Computed values

cleavage by aqueous HF of the Sn–N bond in a Sn(OH)3-NHSn(OH)3 cluster modeling the oxidized surface of tin nitride, 3 further explicit waters, etchant at 1 mol/L, a path on which the metal first binds the new group
functional: LC-ωPBE-D3(BJ)/SMD//B3LYP-D4
remark: this method missed its lab check; includes the metal's uptake of water; the metal may hold too few waters; forms with a further bridge, which can be much lower, were left out
G(intermediate) − G(separated reactants) at 25 °C (bond intact, new non-aqua ligand on the metal): -129.0 kJ/mol
ΔG‡ of the second TS (Sn–N scission with H transfer, 25 °C) measured from the separated reactants: -57.3 kJ/mol
free energy of the product complex with respect to the isolated reactants at 25 °C: -136.2 kJ/mol

the aqueous cleavage of the Si-O bond of SiH-O at a corner of the cage Si4O6, whose other corners bear H (a cluster model of hydrogen silsesquioxane) by H3PO4, 3 further explicit waters, etchant at 1 mol/L, associative path
functional: PBE0-D3(BJ)/SMD//B3LYP-D4
remark: this method missed its lab check
ΔG(separated reactants → intermediate adduct) at 25 °C: 24.3 kJ/mol

the aqueous cleavage of the Ga-O bond of Ga(OH)2(H2O)-OIn(OH)2(H2O) (a cluster model of an oxide of In, Ga, Zn or Sn, such as IGZO or ITO) by HCl, 3 further explicit waters, etchant at 1 mol/L, its parts already together, a path on which the metal first binds the new group
functional: ωB97M-V/SMD//B3LYP-D4
remark: this method missed its lab check; includes the metal's uptake of water; the metal may hold too few waters; forms with a further bridge, which can be much lower, were left out
G(intermediate) − G(separated reactants) at 25 °C (bond intact, new non-aqua ligand on the metal): -88.5 kJ/mol
free energy of the product complex with respect to the isolated reactants at 25 °C: -76.7 kJ/mol

aqueous cleavage of the Si-O bond of Si-OH at a corner of the cage Si4O6, whose other corners bear H (a cluster model of SiO2) by F⁻, 3 further explicit waters, etchant at 1 mol/L, associative path
functional: ωB97M-V/SMD//B3LYP-D4
remark: this method missed its lab check
ΔG(separated reactants → intermediate adduct) at 25 °C: -1.9 kJ/mol
ΔG‡ of the second TS (Si–O scission with H transfer, 25 °C) measured from the separated reactants: 108.4 kJ/mol
free energy of the product complex with respect to the isolated reactants at 25 °C: 105.5 kJ/mol

Ga(OH)2(H2O)–AsH2 + H2O (aqueous Ga–As cleavage, GaAs cluster model), 4 further explicit waters, in pure water, hydrolysis
functional: PBE0-D3(BJ)/SMD//B3LYP-D4
remark: this method missed its lab check; includes the metal's uptake of water; the metal may hold too few waters
free-energy change at 25 °C from the separated reactants to the intermediate with the bond unbroken and no new group besides water on the metal: 20.6 kJ/mol